DFT (r2SCAN) gives SrCo<sub>2</sub>Al<sub>9</sub> in P6/mmm, #191 a phonon energy at which the cumulative resistivity at 77 K reaches 50% of its total of 14 meV.
PBEsol + SOC predicts that L21 Au<sub>2</sub>HfIn has a phonon energy at which the cumulative resistivity at 77 K reaches 50% of its total of 5.5 meV.
DFT (r2SCAN) predicts that ErNi2P2 in I4/mmm has a phonon energy at which the cumulative resistivity at 77 K reaches 50% of its total of 17 meV.
DFT (r2SCAN) predicts that Ba<sub>2</sub>ZrNbO<sub>6</sub> in Fm-3m, #225 has a phonon energy at which the cumulative resistivity at 77 K reaches 50% of its total of 12 meV.
DFT (r2SCAN) gives DyPt2Si in Pnma a phonon energy at which the cumulative resistivity at 77 K reaches 50% of its total of 8.5 meV.
DFT (r2SCAN) predicts that YNiBC in P4/nmm, #129 has a phonon energy at which the cumulative resistivity at 77 K reaches 50% of its total of 19 meV.
DFT (r2SCAN) gives La<sub>2</sub>Rh<sub>2</sub>Au in Cmmm, #65 a phonon energy at which the cumulative resistivity at 77 K reaches 50% of its total of 5.8 meV.
DFT (r2SCAN) predicts that Y<sub>2</sub>Ga<sub>6</sub>Al in P-3m1, #164 has a phonon energy at which the cumulative resistivity at 77 K reaches 50% of its total of 12 meV.
DFT (r2SCAN) predicts that BaPt<sub>2</sub>Ga<sub>4</sub> in Immm, #71 has a phonon energy at which the cumulative resistivity at 77 K reaches 50% of its total of 9.4 meV.
PBEsol + SOC predicts that B2 LaTl has a phonon energy at which the cumulative resistivity at 77 K reaches 50% of its total of 4.0 meV.
DFT (r2SCAN) predicts that G-phase Ti<sub>6</sub>Ni<sub>7</sub>Al<sub>16</sub> has a phonon energy at which the cumulative resistivity at 77 K reaches 50% of its total of 11 meV.
DFT (r2SCAN) predicts that MgB in R-3m, #166 has a phonon energy at which the cumulative resistivity at 77 K reaches 50% of its total of 26 meV.
DFT (r2SCAN) gives La<sub>3</sub>SnTe<sub>2</sub> in Immm, #71 a phonon energy at which the cumulative resistivity at 77 K reaches 50% of its total of 13 meV.
PBEsol + SOC predicts that LaPdSb<sub>2</sub> in P4/nmm, #129 has a phonon energy at which the cumulative resistivity at 77 K reaches 50% of its total of 3.8 meV.
DFT (r2SCAN) predicts that Ti2GeC MAX phase in P63/mmc has a phonon energy at which the cumulative resistivity at 77 K reaches 50% of its total of 12 meV.
DFT (r2SCAN) predicts that Heusler LiNi<sub>2</sub>Ge has a phonon energy at which the cumulative resistivity at 77 K reaches 50% of its total of 13 meV.